HfZrO4 (Pc), N on O's site next to W on Hf's site, polar orthorhombic phase, Hf and Zr in alternate (001) planes, charge -1, spin 1, on the O site with 2 Hf and 2 Zr at a mean 2.19 Å, about C1 symmetry, nucleus: Zr with 7 O at 2.04 to 2.25 Å, 3.44 Å from the atom with the most spin | r2SCAN on HSE06 geometries (remark: hardly checked against measurements for such a metal; the isotropic part is numerically unsure by about 3 MHz; the isotropic part lacks core polarization; in a test radical the isotropic part was over 25% off the all-electron value) | a<sub>iso</sub>(⁹¹Zr): -5.32 MHz
amorphous phase of In-Ga-Zn-O with 4:1:1 cation stoichiometry, O atom (bonded to 4 In; 2.92 Å from the defect) at an O vacancy with one H 2.6 Å away (charge -1; as H on metal; the missing O was bonded to 3 In and 1 Zn; the metals nearest to the vacant site are Ga at 1.7 Å, In at 1.7 Å, In at 2.5 Å, In at 2.9 Å and Zn at 3.2 Å) | LAK on r2SCAN geometries (remark: such values missed their lab check; a learned potential made the glass; metals trap two of the electrons, and in HSE06 such forms are almost never as stable as charge +1) | oxygen-17 quadrupolar coupling C_Q: 1.69 MHz
Al<sub>3</sub>Hf (I4/mmm), free-standing [100] NW (diameter 1.49 nm), tI8 D0₂₂ lattice, 40 atoms per period along the axis, as Al<sub>30</sub>Hf<sub>10</sub> | RPBE on rescaled r2SCAN geometries (remark: this method missed its lab check on elements' work functions; partly reconstructed from the ideal cut) | workfunction ϕ: 3.78 eV
densified non-crystalline SiO<sub>2</sub>, reaction Si-O + HCl → Si-Cl + H-O of one molecule with one Si-O bond, one representative site, d(Si–O) = 1.63 Å, ∠Si–O–Si = 124°, attacked Si bound to 4 O, leaving O to 2 Si | r2SCAN on r2SCAN+rVV10 geometries (remark: not checked against measurements; the glass is a bond-switching model) | reactant complex energy with respect to the isolated molecule and the empty glass: 1.65 eV
homogeneous gas reaction in which RhCl3 and SiH(CH3)3 swap ligands to yield RhHCl2 and SiCl(CH3)3 | PW6B95-D3(BJ)//ωB97X-D3(BJ) (remark: not checked against measurements; a ground state's spin is unsure) | enthalpy of activation at 298 K (singlet pathway, from separated reactants): -126.9 kJ mol⁻¹
Si, gold at a substitutional site next to gallium at a substitutional site, charge +1, spin 1/2, about Cs symmetry, nucleus: Si with 4 Si at 2.33 to 2.36 Å, 6.14 Å from the atom with the most spin, mean of 2 alike | HSE (remark: the isotropic part lacks core polarization) | ²⁹Si A-tensor principal component of least magnitude: -3.70 MHz | ²⁹Si hyperfine parameter A<sub>2</sub> (principal values ordered by magnitude): -4.53 MHz | ²⁹Si HF tensor principal value A<sub>ii</sub> (largest in magnitude): -16.4 MHz
the reaction (CH3)3CNH2* → CH3C(CH2)(CH3)NH2* + H* on Ru(0001) precovered with 0.6 cymene per nm², 1.59 nm² cell, cymene: p-cymene | harmonic transition-state theory on optB88-vdW//rev-vdW-DF2 (remark: the same calculation in rev-vdW-DF2 missed its lab check on clean surfaces' barriers; may be too fast, as any rise to the separated fragments isn't counted) | decadic logarithm of the forward rate coefficient in s⁻¹ at 200 °C: 5.4 | decadic logarithm of the forward rate coefficient in s⁻¹ at 300 °C: 6.6 | decadic logarithm of the forward rate coefficient in s⁻¹ at 400 °C: 7.4
Sc-doped polar orthorhombic Hf<sub>0.25</sub>Zr<sub>0.75</sub>O<sub>2</sub> (Pca2₁) with Sc on 12.5% of cation sites and charge-compensating vacancies on 3.12% of O sites, zero pressure, single Zr<sub>21</sub>Hf<sub>7</sub>Sc<sub>4</sub>O<sub>62</sub> SQS realization, uniform (no nucleation or domain walls) switching through the tetragonal phase | r²SCAN (remark: not checked against measurements) | ΔE between final and initial polarization states, E<sub>final</sub> − E<sub>initial</sub>, with dopants kept on their original sites: 4.8 meV per formula unit | switched charge density along c divided by two (P<sub>s</sub>): 39.9 μC/cm²
S adsorbed on Si/Ti-terminated TiSi(210), axes b < c < a, 1.0 S atoms/nm², most stable site | BEEF-vdW on rescaled rev-vdW-DF2 geometries (remark: the same calculation in rev-vdW-DF2 missed its lab check on pure metals) | energy change on adsorbing one sulfur atom from gaseous H<sub>2</sub>S, leaving H<sub>2</sub> in the gas phase (negative if energy is released): -1.89 eV
amorphous phase of In-Ga-Zn-O with 2:1:2 cation stoichiometry, O atom (bonded to 1 In, 1 Ga and 2 Zn; 2.92 Å from the defect) at an O vacancy holding one H (charge -1; as H on metal; the missing O was bonded to 3 In and 1 Zn; nearest metals In at 1.8 Å, In at 2.2 Å, Zn at 2.2 Å, In at 2.3 Å and Zn at 3.7 Å) | r²SCAN (remark: such values missed their lab check; a learned potential made the glass; it may ionize in a larger cell; metals trap two of the electrons, and in HSE06 such forms are almost never as stable as charge +1) | oxygen-17 quadrupolar coupling C_Q: -2.91 MHz | EFG asymmetry parameter η: 0.47
fluorinated m-ZrO<sub>2</sub>(-111) with 18.0 F/nm², ligand transfer F* + AlCl(CH3)2 → Cl* + AlF(CH3)2, which hands Cl to a top Zr atom (originally bonded to 5 F and 3 O; already with 2 Cl in place of as many F), 1.33 nm² slab cell | r2SCAN+rVV10 (remark: not checked against measurements; the ligand ends on another atom; the starting surface has a lower form; the surface is metastable, as it has a lower form) | energy change from the most tightly bound state found to the separated products: 1.98 eV
HfB2 (P6/mmm), Mo migration by the interstitial mechanism | r²SCAN (remark: not checked against measurements; a lower path may be missing) | in-plane migration barrier, (001) plane: 2.07 eV | upper bound on the barrier to 3D long-range migration, E<sub>m</sub>: 2.22 eV | diffusion barrier between interstitial sites, excluding paths that rest on a host atom's site: 0.95 eV
Ge-doped cubic BN (F-43m) with 1.56% of the N sites substituted (1.3×10²¹ cm⁻³), periodic doping, neutral charge state, lattice vectors held at pristine r2SCAN values, 3m symmetry at the dopant, SOC off | LAK on r2SCAN geometries (remark: not checked against measurements; another form is close in energy, and other methods may prefer it) | calculated second-lowest majority-spin in-gap impurity band, mean energy above the VBM: 1.79 eV | calculated second-lowest majority-spin in-gap impurity band bottom above the VBM: 1.65 eV | calculated top edge of the second-lowest spin-majority impurity band in the band gap relative to the valence band maximum: 1.99 eV | filling fraction of the second-lowest in-gap impurity band in the majority-spin channel: 100 % | Ge-projected weight of the second-lowest majority-spin impurity band within the bandgap: 34 % | neighbor-atom character around Ge of the second-lowest in-gap impurity band in the majority-spin channel: 27 %
amorphous phase of In-Ga-Zn-O with 1:1:2 cation stoichiometry, O atom (bonded to 1 Ga and 2 Zn; 3.30 Å from the defect) at interstitial H (charge -1; as H on metal; nearest metals Ga at 1.7 Å, Zn at 2.2 Å, In at 2.2 Å, Zn at 2.8 Å and In at 3.1 Å) | LAK on r2SCAN geometries (remark: such values missed their lab check; a learned potential made the glass; usually not the lowest form at this charge) | oxygen-17 quadrupolar coupling C_Q: 4.02 MHz
hydrogenated amorphous silicon carbonitride (a-SiCN:H, 21 at.% H, Si<sub>46</sub>N<sub>32</sub>C<sub>26</sub>H<sub>28</sub> cell), reaction Si-N + H2 → Si-H + H-N of one molecule with one Si-N bond, single representative site, d(Si–N) = 1.81 Å, attacked Si coordination: 3 N + 1 C, leaving N coordination: 3 Si, ∠Si–N–Si = 113° and 121° to the breaking bond | transition-state theory on r2SCAN+rVV10 (remark: not checked against measurements; the glass is a bond-switching model; other bonds change too; no tunnelling or back reaction) | log10 of the pre-exponential factor in s⁻¹ at 25 °C, including the zero-point contribution: 12.7 | log10 of the pre-exponential factor in s⁻¹ at 400 °C, including the zero-point contribution: 12.4 | log10 of the pre-exponential factor in s⁻¹ at 900 °C, including the zero-point contribution: 12.2
amorphous phase of In-Ga-Zn-O with 2:1:3 cation stoichiometry, O atom (bonded to 2 In and 2 Zn at 1.88 to 2.16 Å), defect-free quenched configuration #6 | r2SCAN with semicore states (remark: such values missed their lab check; a learned potential made the glass) | oxygen-17 quadrupolar coupling C_Q: 0.81 MHz
NbSi<sub>2</sub> (P6<sub>2</sub>22), interstitial oxygen diffusion, fastest diffusion direction, in the (001) plane, p(H<sub>2</sub>O) = p(H<sub>2</sub>) = 1 bar, assuming a dilute solution and no compound formation | r2SCAN+rVV10 + harmonic transition-state theory on rescaled r2SCAN geometries and vibrations (remark: not checked against measurements; reaching this path from the most stable site may cost more) | common logarithm of the permeability coefficient in atoms per metre per second at 100 °C: -12.2 | common logarithm of the permeability coefficient in atoms per metre per second at 400 °C: 2.0 | common logarithm of the permeability coefficient in atoms per metre per second at 800 °C: 8.8
amorphous In-Zn-O with In:Zn = 1:5, O atom (bonded to 2 In and 3 Zn; 2.96 Å from the defect) at an O vacancy (charge 0; the missing O was bonded to 4 Zn; nearest metals Zn at 1.7 Å, Zn at 1.7 Å, Zn at 1.8 Å, Zn at 2.4 Å and Zn at 3.2 Å) | LAK on r2SCAN geometries (remark: such values missed their lab check; a learned potential made the glass) | oxygen-17 quadrupolar coupling C_Q: 1.60 MHz
P substituting for Al at the coincidence θ-CuAl<sub>2</sub>–TaN interface (Al-terminated CuAl<sub>2</sub>(001), Ta-terminated WC-type TaN(0001)), areal solute density 1/1.08 nm⁻², commensurate 3:15 surface cells, θ = 15°, ε(TaN) = 0.1%, -3.7% | GGA-PBEsol (remark: not checked against measurements; an idealized interface, with no sites tried inside the TaN) | energy change on moving the solute from a substitutional site in bulk CuAl<sub>2</sub> to the most stable segregation site: -0.88 eV
SiO<sub>2</sub>/Si<sub>3</sub>N<sub>4</sub> interface, N atom (bonded to 1 N at 1.43 Å and 2 Si at 1.72 to 1.74 Å; 3.5 Å from the defect's centre; 3.0 Å into the amorphous Si3N4 from the interface) at interstitial O (charge 0; 0.5 Å into the amorphous Si3N4 from the interface) in a stack | r2SCAN ΔSCF on HSE06 geometries (remark: atoms' shifts narrowly missed their lab check; one small model of the interface) | N 1s core-level shift with respect to the mean binding energy in the interior of a-Si<sub>3</sub>N<sub>4</sub> without the defect: 1.04 eV
gaseous Ru(vtms)(CO)3⁻, doublet, rearranged, anion of: tricarbonyl(vinyltrimethylsilane)ruthenium | ωB97X-D3(BJ) | vibrational zero-point energy: 4.869 eV
amorphous In-Zn-O with In:Zn = 1:1, In atom (bonded to 6 O; 2.65 Å from the defect) at interstitial H (charge +1; as a hydroxyl; nearest metals Zn at 2.5 Å, In at 2.6 Å, In at 2.6 Å, In at 2.7 Å and In at 3.1 Å) | r²SCAN (remark: such values missed their lab check, which had only other elements; a learned potential made the glass; includes a lasting rearrangement of the glass) | C_Q (e²qQ/h) of ¹¹⁵In: -161 MHz | EFG asymmetry parameter η: 0.43
homogeneous gas-phase ligand metathesis RuF5 + SiH3N(CH3)2 → Ru(N(CH3)2)F4 + SiH3F | transition-state theory with Eckart tunneling on ωB97M-V//ωB97X-D3(BJ) (remark: not checked against measurements; in ωB97M-V at 300 °C it's limited by collisions, so only an upper bound; needs a change of spin, so may be far slower; overstated, as the saddle lies below the reactants) | decadic logarithm of the per-collision reaction probability at 100 °C, quartet pathway, high-pressure limit: 0.0 | decadic logarithm of the per-collision reaction probability at 200 °C, quartet pathway, high-pressure limit: 0.0 | decadic logarithm of the per-collision reaction probability at 300 °C, quartet pathway, high-pressure limit: 0.0 | decadic logarithm of the per-collision reaction probability at 400 °C, quartet pathway, high-pressure limit: 0.0
In on Hf's site near the interface of amorphous HfO2 on amorphous In3GaZn2O8, 0.0 Å into the amorphous In3GaZn2O8 from interface 1, at a site bonded to 6 O | HISS (remark: one site in one model; a metastable level in HSE06; the same calculation in HSE06 missed its lab check) | ε(0/-1) − E<sub>VBM</sub>, a-In<sub>3</sub>GaZn<sub>2</sub>O<sub>8</sub>: 1.13 eV